Calculated properties

compound & space group & case & method & remark & ΔE (vs. Pnma phase) [meV per atom] \\
\hline
CO2 & Pnma & started as Pna21 & rVV10 & - & 0.00 \\
cubic SnCl$_{2}$ & Fm$\bar{3}$m, cubic & - & SevenNet-l3i5 (machine-learned potential) & doubtful: it includes the strain energy of another functional's geometry & 25.22 \\